Simulation summary

* BiInSeS2 in P21/m, #11: r2SCAN meta-GGA shear modulus 15 GPa, Young's modulus 39 GPa
* CaPd7 in Fm-3m, #225: r2SCAN meta-GGA volume 16 Å³ per atom
* Ag3PS4 in Pmn21, #31: HSE06 hybrid DFT net moment 0.0 μB per atom
* PbTh2N2 in I4/mmm, #139: r2SCAN meta-GGA energy of formation -1.6 eV per atom